First-principles data

I_ad on the Si-terminated TaSi2(10-12) slab already bearing 3.9 N(CH3)2 adsorbates per nm², lateral cell area: 1.53 nm² by rev-vdW-DF2 → shortest I–Si bond length between adsorbate and surface 2.70 Å, shortest I–Ta bond length between adsorbate and surface 3.00 Å